First-principles data

Compound  Space group  Method  Non-polar reference's energy above the crystal [meV/atom]
Mg2P2Zn  P3m1  DFT-r2SCAN  241
AsCoP  P2_1  DFT-r2SCAN  390
PtGeS  Pca21  DFT-r2SCAN  319
O4PtV  I4_1md  DFT-r2SCAN  273
Ag3S4Sb  Pmn2_1  DFT-r2SCAN  55.6
wurtzite AlAs  P63mc  DFT-r2SCAN  322
Mo3S2Se4  P3m1  r2SCAN+rVV10  81.8
AsIrP  P2_1  DFT-r2SCAN  576